First-principles data

Task: estimate the DFT (LDA) result for Al1 Ga3 P4 (space group P-43m) (fixed AlIn3P4 cell).
Answer: electron effective mass 0.06 m_e

Task: estimate the DFT (LDA) result for Ba2 O6 Ti1 Zr1 (space group Amm2) (+1% uniaxial deformation along [100], cell otherwise fixed).
Answer: electron effective mass 0.73 m_e

Task: estimate the DFT-PBEsol result for SnGeSiN4 (space group Pm) (+1% uniaxial strain along [100]).
Answer: electron effective mass 0.28 m_e

Q: What does TASK give for vacancy-ordered double perovskite Cs2TiCl6 (3 GPa)?
A: The electron effective mass is 2.56 m_e.

Q: What does vdW-DF-cx give for Al1 N6 Sc5 (space group P31m) (fixed Ga5AlN6 cell)?
A: The electron effective mass is 1.02 m_e.

Task: estimate the DFT (LDA) result for Ge5 N8 Si1 (space group Pm) (-1.5% (001) biaxial strain).
Answer: electron effective mass 0.33 m_e

Task: estimate the DFT-PBEsol result for Cd4 Se1 Te3 (space group R3m).
Answer: electron effective mass 0.04 m_e

Q: What does DFT (LDA) give for rock-salt CsH?
A: The electron effective mass is 0.41 m_e.